First-principles data

Within binary-encounter-Bethe (BEB) theory on G0W0 levels//ωB97X-D3(BJ), gaseous SnCl3(NHMe) (name: trichloro(methylamido)tin) (remark: not checked against measurements) is found to have a total electron-impact ionization cross section Q_ion(12 eV) of 0.227 Å², a total electron-impact ionization cross section Q_ion(15 eV) of 2.43 Å², a total electron-impact ionization cross section Q_ion(20 eV) of 7.01 Å², a total electron-impact ionization cross section Q_ion(30 eV) of 13.2 Å², a total electron-impact ionization cross section Q_ion(50 eV) of 18.1 Å² and a total electron-impact ionization cross section Q_ion(70 eV) of 18.9 Å². Within binary-encounter-Bethe (BEB) theory on G0W0 levels//ωB97X-D3(BJ), gaseous ZrHCl3 (name: trichlorohydridozirconium) (remark: not checked against measurements) is found to have a total electron-impact ionization cross section Q_ion(12 eV) of 0.0474 Å², a total electron-impact ionization cross section Q_ion(15 eV) of 1.95 Å², a total electron-impact ionization cross section Q_ion(20 eV) of 5.80 Å², a total electron-impact ionization cross section Q_ion(30 eV) of 10.5 Å², a total electron-impact ionization cross section Q_ion(50 eV) of 14.1 Å² and a total electron-impact ionization cross section Q_ion(70 eV) of 14.7 Å². Within binary-encounter-Bethe (BEB) theory on G0W0 levels//ωB97X-D3(BJ), gaseous Li(O2CH) (name: (formato)lithium) (remark: not checked against measurements) is found to have a total electron-impact ionization cross section Q_ion(12 eV) of 0.272 Å², a total electron-impact ionization cross section Q_ion(15 eV) of 0.958 Å², a total electron-impact ionization cross section Q_ion(20 eV) of 2.36 Å², a total electron-impact ionization cross section Q_ion(30 eV) of 4.45 Å², a total electron-impact ionization cross section Q_ion(50 eV) of 6.36 Å² and a total electron-impact ionization cross section Q_ion(70 eV) of 6.95 Å². gaseous SiH2FI (name: fluoroiodosilane) was studied in binary-encounter-Bethe (BEB) theory on G0W0 levels//ωB97X-D3(BJ) (remark: not checked against measurements), where its total electron-impact ionization cross section Q_ion(12 eV) equals 0.588 Å², its total electron-impact ionization cross section Q_ion(15 eV) equals 2.01 Å², its total electron-impact ionization cross section Q_ion(20 eV) equals 4.27 Å², its total electron-impact ionization cross section Q_ion(30 eV) equals 7.37 Å², its total electron-impact ionization cross section Q_ion(50 eV) equals 9.49 Å² and its total electron-impact ionization cross section Q_ion(70 eV) equals 9.75 Å².